Computed values

When Au1 In4 Pd1 Sr2 [Amm2] is calculated with vdW-DF3-opt1, the average DOS within approximately ±0.2 eV of the Fermi level is 0.431 states/eV per atom.
When tetragonal dimolybdenum boride [I4/mcm] (under uniaxial strain of +0.5% in the [001] direction) is calculated with LDA, the average DOS within approximately ±0.2 eV of the Fermi level is 0.715 states/eV per atom.
We ran LDA on Cu1 Ga3 [Cmmm] and found that its average DOS within approximately ±0.2 eV of the Fermi level is 0.368 states/eV per atom and its Fermi velocity averaged over the Fermi surface is 11.44 10⁵ m/s.
When TaMo2S3Se3 [Cm] (+0.5% biaxial strain in the (001) plane) is calculated with LDA, the average DOS within approximately ±0.2 eV of the Fermi level is 0.353 states/eV per atom.
When Ag1 Ru5 Ta4 [C2/m] is calculated with HISS, the average DOS within approximately ±0.2 eV of the Fermi level is 0.332 states/eV per atom.
We ran HSE12s on Ag1 Al1 Ni1 Ti1 [F-43m] and found that its average DOS within approximately ±0.2 eV of the Fermi level is 0.412 states/eV per atom, its Fermi velocity averaged over the Fermi surface is 3.777 10⁵ m/s, its GH is 31.58 GPa, its VRH-averaged elastic modulus E is 87.87 GPa, its elastic constant C11 is 210.3 GPa and its elastic constant C12 is 63.45 GPa.
When V2CSb [P63/mmc] (+4.5% biaxial strain in the (0001) plane, other dimensions held) is calculated with v2-sregTM, the average DOS within approximately ±0.2 eV of the Fermi level is 0.943 states/eV per atom.
We ran LDA on MoGa6 [Fm-3m] and found that its average DOS within approximately ±0.2 eV of the Fermi level is 0.826 states/eV per atom.
We ran GGA-PBEsol on Au4 Sc1 Sn1 [F-43m] and found that its average DOS within approximately ±0.2 eV of the Fermi level is 0.501 states/eV per atom.
When Zr4Mo3 [C2/m] is calculated with LDA, the average DOS within approximately ±0.2 eV of the Fermi level is 1.206 states/eV per atom.
We ran HSE on Au1 Cu1 In2 [P-6m2] and found that its average DOS within approximately ±0.2 eV of the Fermi level is 0.281 states/eV per atom.
When Nb5Ru [P4/mmm] (+2% biaxial strain in the (001) plane) is calculated with GGA-PBEsol, the average DOS within approximately ±0.2 eV of the Fermi level is 0.754 states/eV per atom, the energy relative to the unstrained structure is 13.49 meV/atom and the direction-averaged in-plane stress σip (positive for tension) is 6.853 GPa.
We ran LDA on MnFe3PtNi [Pmm2] (remark: doubtful) and found that its average DOS within approximately ±0.2 eV of the Fermi level is 1.224 states/eV per atom, its spin polarisation in the vicinity of the Fermi level is -13.08 %, its maximum atom-resolved spin moment is 2.305 μB, its magneto-crystalline anisotropy energy per atom (positive values indicate an easy axis) is 0.209 meV/atom, its magnetocrystalline anisotropy energy density (positive for an easy axis) is 3.030 MJ/m³ and its orbital contribution to the magnetic moment of the most magnetic element is 0.051 μB.
We ran HSEsol on Ag1 Ba1 Zn6 [P4/mmm] and found that its average DOS within approximately ±0.2 eV of the Fermi level is 0.381 states/eV per atom.
When Cu3 Mo3 Rh2 [R32] is calculated with r2SCAN+rVV10, the average DOS within approximately ±0.2 eV of the Fermi level is 0.732 states/eV per atom.
When Nb1 O6 Pb2 Sn1 [P4/mmm] is calculated with TASK (remark: doubtful), the average DOS within approximately ±0.2 eV of the Fermi level is 0.501 states/eV per atom.
We ran rSCAN on Ag1 Ga1 [Pm-3m] and found that its average DOS within approximately ±0.2 eV of the Fermi level is 0.353 states/eV per atom and its Fermi velocity averaged over the Fermi surface is 11.74 10⁵ m/s.
We ran r²SCAN on Ag3 I6 Rb1 [Cmmm] (at 1.5 GPa) and found that its average DOS within approximately ±0.2 eV of the Fermi level is 0.393 states/eV per atom.
When Ag9Li [Pmmm] (on the lattice of Ag9Cu) is calculated with GGA-PBEsol (remark: doubtful: the k-mesh, or the interpolation on it, may be too coarse), the average DOS within approximately ±0.2 eV of the Fermi level is 0.258 states/eV per atom.
When rutile molybdenum dioxide is calculated with TM, the average DOS within approximately ±0.2 eV of the Fermi level is 0.234 states/eV per atom, the spin polarisation in the vicinity of the Fermi level is 88.87 % and the maximum atom-resolved spin moment is 1.802 μB.
We ran TM on Li5 O4 Rh1 [C2/m] and found that its average DOS within approximately ±0.2 eV of the Fermi level is 0.215 states/eV per atom, its spin polarisation in the vicinity of the Fermi level is -99.95 % and its maximum atom-resolved spin moment is 1.338 μB.
When gold (Au) [P6/mmm] is calculated with rSCAN, the average DOS within approximately ±0.2 eV of the Fermi level is 0.261 states/eV per atom and the Fermi velocity averaged over the Fermi surface is 15.01 10⁵ m/s.
We ran TM on Hf4AuCdC2 [P-6m2] and found that its average DOS within approximately ±0.2 eV of the Fermi level is 0.530 states/eV per atom.
When Nb5Ag [Cmmm] is calculated with TASK, the average DOS within approximately ±0.2 eV of the Fermi level is 0.851 states/eV per atom.